First-principles data

Within DFT-r2SCAN, Si: the Si(001) surface with 1 B, 2 P and 2 H added, and 2 Si removed, structure c53857 is found to have an E − E_start of -0.41 eV.